Computed values

TiAgNaRb2Se4 in C222, orthorhombic by r2SCAN meta-GGA => density 3.880 g/cm³, mean distance to the nearest neighbour 2.751 Å, lattice constant a 6.832 Å, lattice constant b 13.72 Å, lattice constant c 6.075 Å, mean distance from Ag to its 4 nearest neighbours 2.652 Å
NiMoTiHf in P4mm, tetragonal by PET-OMat-S (machine-learned potential) => bulk modulus 153 GPa